DFT results

Compound	Symmetry	Functional	E_f [eV atom⁻¹]
B3 Be1 Mn1	Pmn21, no. 31	DFT (r2SCAN)	-0.15